First-principles data

B adatom on Mo(110)
functional: r2SCAN+rVV10
shortest interatomic distance to Mo at the equilibrium adsorption site (lowest in energy): 2.08 Å
height above the topmost atom of the clean surface at the most stable adsorption site: 1.25 Å
net Bader charge at the lowest-energy adsorption site: -0.75 e
Hirshfeld spin moment (absolute value) of the adsorbed atom at its global-minimum adsorption site: 0.00 Bohr magnetons